{"compound": "OH-terminated amorphous SiO2 (4.1 OH nm⁻²)", "system": "C atom (in a molecule with no bond to the surface; bonded to 3 H and N; one of 6 alike) of intact adsorbed ZrCp(NMe2)3, coverage 0.69 per nm²", "method": "r2SCAN+rVV10", "remark": "one small patch, and a learned potential made the glass; the surface is metastable, as it has a lower form; at best metastable, as a reacted form is lower", "shortest bond length C-H [Å]": 1.09, "longest bond length C-H [Å]": 1.10, "bond length C-N [Å]": 1.44, "height above the adsorbate-free surface's top heavy atom [Å]": 4.2}